Computed values

| Formula | Space group | Theory | Result |
|---|---|---|---|
| F<sub>5</sub>GaMn | C2/c, No. 15 | r2SCAN+U | elastic stiffness C44 25.5 GPa; elastic stiffness C55 66.2 GPa; elastic stiffness C66 17.0 GPa; elastic stiffness C15 57.4 GPa; elastic stiffness C25 -20.0 GPa; elastic stiffness C35 -19.1 GPa |
| Nb2N3 | Pnma | r2SCAN meta-GGA | elastic stiffness C11 592 GPa; elastic stiffness C12 178 GPa; elastic stiffness C13 246 GPa; elastic stiffness C22 638 GPa; elastic stiffness C23 207 GPa; elastic stiffness C33 464 GPa |
| P<sub>3</sub>RbZn<sub>4</sub> | P4/mmm, No. 123 | r2SCAN meta-GGA | elastic stiffness C11 117 GPa; elastic stiffness C12 16.0 GPa; elastic stiffness C13 18.9 GPa; elastic stiffness C33 61.5 GPa; elastic stiffness C44 17.2 GPa; elastic stiffness C66 23.6 GPa |
| CdMgTe<sub>4</sub>Zn<sub>2</sub> | I-42m, No. 121 | r2SCAN+rVV10 | elastic stiffness C11 59.3 GPa; elastic stiffness C12 38.0 GPa; elastic stiffness C13 38.4 GPa; elastic stiffness C33 63.5 GPa; elastic stiffness C44 23.5 GPa; elastic stiffness C66 25.5 GPa |
| BaBi<sub>2</sub>S<sub>4</sub> | Cmcm, No. 63 | r2SCAN+rVV10 | elastic stiffness C11 108 GPa; elastic stiffness C12 45.8 GPa; elastic stiffness C13 37.0 GPa; elastic stiffness C22 81.0 GPa; elastic stiffness C23 52.6 GPa; elastic stiffness C33 86.0 GPa |
| MgO<sub>4</sub>Ti<sub>2</sub> | P1, No. 1 | r2SCAN+U | elastic stiffness C45 0.9 GPa; elastic stiffness C46 -2.5 GPa; elastic stiffness C56 -24.0 GPa |
| AlCa<sub>2</sub>Si<sub>3</sub> | Imm2, No. 44 | r2SCAN meta-GGA | elastic stiffness C44 50.9 GPa; elastic stiffness C55 46.9 GPa; elastic stiffness C66 47.6 GPa |
| BiO<sub>4</sub>Ta | Pnc2, No. 30 | r2SCAN meta-GGA | elastic stiffness C44 28.5 GPa; elastic stiffness C55 15.5 GPa; elastic stiffness C66 82.5 GPa |
| Na6U2Mo4O21 | P-1 | r2SCAN meta-GGA | elastic stiffness C11 68.3 GPa; elastic stiffness C12 26.4 GPa; elastic stiffness C13 33.0 GPa; elastic stiffness C22 61.5 GPa; elastic stiffness C23 34.8 GPa; elastic stiffness C33 84.2 GPa |
| YFeGe2O7 | C2/m | r2SCAN+U | elastic stiffness C46 -28.6 GPa |
| CuGa<sub>3</sub>Yb | C2/m, No. 12 | r2SCAN meta-GGA | elastic stiffness C44 38.5 GPa; elastic stiffness C55 37.6 GPa; elastic stiffness C66 42.4 GPa; elastic stiffness C15 -5.2 GPa; elastic stiffness C25 12.9 GPa; elastic stiffness C35 4.0 GPa |
| MgN<sub>3</sub>O<sub>9</sub> | Cc, No. 9 | r2SCAN meta-GGA | elastic stiffness C46 -6.5 GPa |
| Sb<sub>5</sub>Sc<sub>8</sub>Sn | I-4, No. 82 | r2SCAN meta-GGA | elastic stiffness C11 136 GPa; elastic stiffness C12 47.2 GPa; elastic stiffness C13 45.8 GPa; elastic stiffness C33 135 GPa; elastic stiffness C44 35.2 GPa; elastic stiffness C66 34.6 GPa |
| Ba2InSn3 | Cm | r2SCAN meta-GGA | elastic stiffness C46 -4.7 GPa |
| Cu<sub>2</sub>PtZn<sub>5</sub> | I4/mmm, No. 139 | r2SCAN meta-GGA | elastic stiffness C11 194 GPa; elastic stiffness C12 92.7 GPa; elastic stiffness C13 139 GPa; elastic stiffness C33 146 GPa; elastic stiffness C44 86.2 GPa; elastic stiffness C66 48.3 GPa |
| Fe3VSe4 | P-4 | r2SCAN meta-GGA | elastic stiffness C11 73.3 GPa; elastic stiffness C12 19.3 GPa; elastic stiffness C13 17.1 GPa; elastic stiffness C33 63.2 GPa; elastic stiffness C44 14.2 GPa; elastic stiffness C66 13.5 GPa |